Simulation summary

[r2SCAN] MoMn2B4 (Immm), (015) surface: work function φ = 4.55 eV
[r2SCAN] Ti6C3O2 (C2/m), (0 0 1) facet: work function φ = 4.20 eV
[r2SCAN] Hf3Nb2Ga3 (P63/mcm), (11-22) facet: work function φ = 3.95 eV
[r2SCAN] Fe3Al2Ge (P-3m1), (10-10) facet: work function φ = 4.43 eV
[r2SCAN] Y3Ni2Zn9 (Immm), (1 0 0) facet, no spin: work function φ = 4.09 eV
[r2SCAN] Ta2V3B6 (Cmmm), (0 8 1) facet: work function φ = 4.72 eV
[r2SCAN] Ni5Ir (C2/m), (3 1 0) facet: work function φ = 5.03 eV
[r2SCAN] Sc3Sb2S (P-3m1), (10-13) surface: work function φ = 3.64 eV
[r2SCAN] Ni2GeP (Pbcm), (230) surface, no spin: work function φ = 4.97 eV
[r2SCAN] BaCuSn2 (Cmcm), (1 5 0) facet: work function φ = 3.52 eV
[r2SCAN] MnFe4Ga (P-3m1), (10-12) facet: work function φ = 3.97 eV
[r2SCAN] Fe5Al4Si (P4/mmm), (1 0 3) facet: work function φ = 4.36 eV